{"formula": "scandium ruthenium nitride (Sc7RuN8)", "sg": "P4/mmm, No. 123", "case": "distant dopant pair", "xc": "DFT-LDA", "DOS within ~0.4 eV of EF [states/eV per atom]": 0.268}
{"formula": "Nb18SeS17", "sg": "R3m, No. 160", "xc": "SCAN+rVV10", "DOS within ~0.4 eV of EF [states/eV per atom]": 0.585}